DFT results

LaY₂In₃Se₆ (C2/m) by DFT-LDA (remark: doubtful: it includes the strain energy of another functional's geometry) -> excess enthalpy over a mechanical mixture of R-3m YInSe₂ and R-3m LaInSe₂ 3.825 meV atom⁻¹